Computed values

Task: estimate the r2SCAN meta-GGA result for MoTaN (space group P4/nmm, no. 129).
Answer: root mean square atomic displacement (Ta, ∥ c, 298 K) 0.050 Å, root mean square atomic displacement (Ta, ⊥ c, 298 K) 0.048 Å, root mean square atomic displacement (Mo, ∥ c, 298 K) 0.046 Å, root mean square atomic displacement (Mo, ⊥ c, 298 K) 0.045 Å, root mean square atomic displacement (N, ∥ c, 298 K) 0.058 Å and root mean square atomic displacement (N, ⊥ c, 298 K) 0.058 Å

Q: What does r2SCAN+rVV10 give for W2MoSe6 (space group P3m1)?
A: The energy above the hull (EAH) is 11 meV atom⁻¹, the cohesive energy of the solid is 4.99 eV per atom, the ρ is 8.13 g/cm3 and the formation enthalpy with spin-orbit coupling is -0.635 eV per atom.

Task: estimate the r2SCAN+rVV10 result for ZnMgSe2 (space group I-42d, no. 122).
Answer: root mean square atomic displacement (Mg, ∥ c, 298 K) 0.120 Å, root mean square atomic displacement (Mg, ⊥ c, 298 K) 0.118 Å, root mean square atomic displacement (Zn, ∥ c, 298 K) 0.116 Å, root mean square atomic displacement (Zn, ⊥ c, 298 K) 0.119 Å, root mean square atomic displacement (Se, ∥ c, 298 K) 0.106 Å and root mean square atomic displacement (Se, ⊥ c, 298 K) 0.105 Å

Q: What does r2SCAN meta-GGA give for K2B2S7 (space group C2/c, no. 15) (T/K = 600)?
A: The 3rd-order/2nd-order force ratio in percent for thermal displacements with classical statistics is 23, the four-phonon scattering as a percentage of all scattering of heat-carrying phonons is 22 and the percentage contribution of tunneling to thermal conductivity is 37.

Task: estimate the HSE06 hybrid DFT result for Nb3O7F (space group Cm, no. 8).
Answer: ε∞ 4.64, index of refraction (n) 2.15, birefringence 0.145, electronic zero-frequency reflectivity R(0) 0.134 and electronic contribution to the polarizability 17.7 Å³ per formula unit

Q: What does HSE06 + spin-orbit coupling give for negative charge carriers (e⁻) in Ga2Se5 (space group I4/m, no. 87)?
A: The peak relaxation-time-normalized power factor at 300 K is 19 ×10¹⁰ W/(m K² s), the peak relaxation-time-normalized power factor at 600 K is 50 ×10¹⁰ W/(m K² s) and the peak relaxation-time-normalized power factor at 900 K is 75 ×10¹⁰ W/(m K² s).

Q: What does r2SCAN+rVV10 give for WRbCsS4 (space group P21/m, no. 11)?
A: The vibrational free energy at 50 K is 31 meV atom⁻¹, the vibrational free energy at 100 K is 24 meV atom⁻¹, the vibrational free energy at 200 K is -3 meV atom⁻¹, the vibrational free energy at 298 K is -39 meV atom⁻¹, the vibrational free energy at 600 K is -193 meV atom⁻¹ and the vibrational free energy at 1000 K is -456 meV atom⁻¹.

Task: estimate the r2SCAN+U result for Ta2TiO6 (space group P42/mnm, no. 136) (T/K = 600).
Answer: κL along a in a single 100 nm grain 3.5 W/m-K, κL ∥ b (within one 100 nm grain) 3.5 W/m-K and single-grain lattice thermal conductivity κl (c axis, 100 nm grain) 2.8 W/m-K

Q: What does HSE06 hybrid DFT give for CrBaF4 (space group I4/mcm, no. 140)?
A: The ε∞ is 2.27, the index of refraction (n) is 1.51, the birefringence is 0.007, the electronic zero-frequency reflectivity R(0) is 0.041 and the electronic contribution to the polarizability is 7.20 Å³ per formula unit.

Q: What does r2SCAN and HSE06 give for double perovskite OsScCa2O6?
A: The ε∞ is 4.77, the ionic part of the relative permittivity is 16.0, the index of refraction (n) is 2.18, the birefringence is 0.034, the electronic zero-frequency reflectivity R(0) is 0.138 and the electronic contribution to the polarizability is 15.8 Å³ per formula unit.

Q: What does r2SCAN and r2SCAN+rVV10 give for InBiSe3 (space group R3m, no. 160) (remark: signs depend on the cell's orientation)?
A: The electronic contribution to the electro-optic coefficient r33 is -2.54 pm/V, the electronic contribution to the electro-optic coefficient r22 is -0.83 pm/V, the electronic contribution to the electro-optic coefficient r51 is -0.70 pm/V and the electronic contribution to the electro-optic coefficient r13 is -0.52 pm/V.

Task: estimate the r2SCAN+rVV10 result for K2B2Se7 (space group C2/c, no. 15) (T/K = 300).
Answer: median phonon MFP for thermal transport 22 nm, median speed of heat-carrying phonons 1.5 km/s and median phonon scattering time for heat-carrying modes 12 ps